DFT results

formula & symmetry & system & functional & result \\
\hline
Ca$_4$Se$_3$ & R$\bar{3}$m, #166 & - & r²SCAN & lattice constant a 4.159 Å; lattice constant c 40.82 Å; density 3.236 g/cm³; mean distance to the nearest neighbour 2.956 Å; shortest distance between two atoms 2.954 Å \\
Cd3InGaO6 & R3m & N substituting for O (site 5 of 6), 16.7% N & r²SCAN & lattice constant a 3.449 Å; lattice constant c 45.31 Å; mean distance from the doped site to its 4 nearest neighbours 2.264 Å; change in volume per atom 1.049 % \\